{"formula": "CuCNSe", "sg": "P6₃mc", "xc": "PBEsol", "crystallographic density Dx [g/cc]": 3.663, "nearest-neighbor distance averaged over all atoms [Å]": 1.508, "a-axis lattice constant [Å]": 3.979, "c lattice constant [Å]": 11.14, "average distance from the Se site to its first coordination shell [Å]": 1.824}
{"formula": "Lu₂AgP₂O", "sg": "C2/m", "xc": "r2SCAN", "crystallographic density Dx [g/cc]": 8.375, "nearest-neighbor distance averaged over all atoms [Å]": 2.296, "a-axis lattice constant [Å]": 14.61, "lattice parameter b [Å]": 3.975, "c lattice constant [Å]": 10.16, "β angle of the conventional unit cell [degrees]": 133.9}
{"formula": "Pt3SO5", "sg": "R3", "xc": "r²SCAN+D3(BJ)", "crystallographic density Dx [g/cc]": 10.01, "nearest-neighbor distance averaged over all atoms [Å]": 2.064, "a-axis lattice constant [Å]": 5.511, "average bond length from O to its 3 closest atoms [Å]": 2.056, "average bond length from S to its 3 closest atoms [Å]": 2.261}
{"formula": "CrAu₄", "sg": "I4/m", "xc": "r2SCAN", "remark": "not the ground state", "crystallographic density Dx [g/cc]": 16.29, "nearest-neighbor distance averaged over all atoms [Å]": 2.868, "a-axis lattice constant [Å]": 6.477, "c lattice constant [Å]": 4.083, "mean Cr-site bond distance (CN = 12) [Å]": 2.886}